DFT results

gas-phase dissociative ionization e⁻ + RhH(chd) → Rh(chd) + H⁺ + 2 e⁻, chd: 1,3-cyclohexadiene by B2GP-PLYP-D3(BJ)//ωB97X-D3(BJ) (remark: not checked against measurements) → 0 K thermochemical threshold energy 16.66 eV
α-cristobalite SiO2(101) with 4.9 single silanols per nm², reaction OH* + MeSO3H → O3SMe* + H2O (surface group's replacement), 1.63 nm² cell by RPBE//r2SCAN+rVV10 (remark: not checked against measurements) → adsorption energy of the reactant before it reacts (negative values mean binding) -0.48 eV, reaction energy with both reactants and products at infinite separation 0.00 eV, reaction energy from separated reactants to separated products, best site found 0.02 eV, energy change from separated reactants to products still adsorbed on the surface -0.16 eV, desorption energy of the gaseous product 0.17 eV
uncovered Pt(111) substrate, one impact of a neutral 6.8 eV Xe atom, incidence angle 45° from the surface normal, impact parameters 1.30 and 0.93 Å to two top-layer Pt atoms, slab at 0 K, depth measured from the topmost host atom, positive inward by r2SCAN molecular dynamics (remark: one trajectory, not a mean) → kinetic energy of the projectile at t = 128.1 fs 3.04 eV, kinetic energy of the projectile at t = 134.1 fs 2.82 eV, kinetic energy of the projectile at t = 193.7 fs 3.46 eV, kinetic energy of the projectile at t = 250 fs 3.73 eV, kinetic energy of the projectile at t = 305.7 fs 3.67 eV, kinetic energy of the projectile at t = 361.9 fs 3.61 eV
a-InGaZnO₄ cooled at a rate of 270 × 10¹² K/s, O atom (bonded to 2 In, 1 Ga and 1 Zn; 3.45 Å from the defect) at an O vacancy (charge 0; the missing O was bonded to 2 In, 1 Ga and 1 Zn; nearest metals Ga at 1.6 Å, In at 1.9 Å, Zn at 2.0 Å, In at 2.3 Å and In at 3.6 Å) by LAK on r2SCAN geometries (remark: such values missed their lab check; a learned potential made the glass) → C_Q(¹⁷O) -0.75 MHz